anticotunnite Li2O, +2.4% biaxial strain in the (001) plane, other dimensions held / rigid-ion Morse (force field) / strain energy 4.682 meV/atom / average in-plane stress (tensile positive) 3.725 GPa
PtLi2Rb2O4 (C2/m), on the lattice of K2Li2PtO4 / r2SCAN (remark: without LO-TO splitting) / highest-frequency Γ mode without LO–TO splitting 745 1/cm